Crystal, Symmetry, Case, experimental value, Theory, Theoretical E_g [eV]
Zn2SnGe2O8, C2/m, -, -, N12-SX, 3.91
WMoSi2C4, P3m1, "+2% strain along the [0001] axis, no transverse cell relaxation", -, HISS, 0.00
C15 NbCr2, -, "+1.6% strain along the [001] axis, no transverse cell relaxation", -, HISS+SOC, 0.00
Pt2InF8, C2/m, (010)-plane biaxial strain: +2%, -, DFT (LDA), 0.00
BaTa2O6, P-31m, +3% biaxial (11-20) strain at constant perpendicular cell length, unstrained BaTa2O6 (orthorhombic): band gap = 4.1 eV, mBJ, 5.55
CaPtCu2, R3m, -, -, PBEsol+SOC, 0.00
SbAsN6, R3, uniaxial strain ∥ [11-20]: +1%, -, hybrid DFT (HSE06), 1.64
RhPt2Ga2, P-3m1, -, -, PBEsol+DMFT, 0.00
TiTa2CN2, P3m1, -, -, DFT (r2SCAN), 0.00
Mo2Si, P-3m1, -, -, HSE03, 0.00
CsScCdCl6, P312, -, -, r²SCAN+SOC, 4.17
MgTaPt2, P4/mmm, -, -, MS-PBEl, 0.00